DFT results

reactant complex of the gas-phase reaction Hf(CH3O)3Cp + C6H5OH → Hf(OC6H5)(CH3O)3 + CpH, singlet; second reactant: a molecular model of a phenolic hydroxyl; surface modeled: an oxidised carbon mask, or a resist by PW6B95-D3(BJ)//ωB97X-D3(BJ) (remark: not checked against measurements) → enthalpy at 298 K relative to the separated reactants -40.2 kJ/mol
B2 ScZn [Pm-3m] by RPBE//rev-vdW-DF2 (remark: not checked against measurements) → harmonic free energy of formation at 200 °C -0.355 eV/atom, harmonic free energy of formation at 300 °C -0.352 eV/atom, harmonic free energy of formation at 400 °C -0.350 eV/atom
an O vacancy with added 2 F near the interface of amorphous SiO2 on amorphous InGaZnO4, 1.3 Å into the amorphous InGaZnO4 from interface 1 by HSE06 hybrid DFT (remark: one site in one model; a lower structure may be missing; not checked against measurements) → binding energy (positive if bound) relative to 2 free F atoms (Fermi level at the VBM of amorphous InGaZnO4) 3.59 eV, binding energy (positive if bound) relative to 2 free F atoms (Fermi level at mid-gap of amorphous InGaZnO4) 6.22 eV, binding energy (positive if bound) relative to 2 free F atoms (Fermi level at the CBM of amorphous InGaZnO4) 8.84 eV
the gas-phase dissociation GaMe2(O2CH) → GaMe(O2CH) + CH3 by r2SCAN-D4//ωB97X-D3(BJ) (remark: not checked against measurements) → bond dissociation energy at 0 K 3.08 eV